DFT results

Compound	Symmetry	Case	Theory	Remark	Specific surface energy [J/m²]
V4W5	C2/m	(010) surface, 6.5 Å film	PBEsol	-	3.40
Li2O	P4_2/mnm	(001) face, 18.4 Å thick film	r2SCAN	-	1.30
RuInO4	P2/c	(001) face, 10.4 Å thick film	MACE-MPA-0 (machine-learned potential)	not the ground state	0.87
Au2SnSb	R-3m	(11-20) face, 14.2 Å thick film	r2SCAN	-	0.66